Calculated properties

As measured, bulk AgGaTe2 (chalcopyrite, I-42d) has a band gap of 1.35 eV. Within HISS+SOC, the (010) surface of AgGaTe2 [P21/c] (8.2 Å film) is found to have a calculated E_gap of 2.13 eV.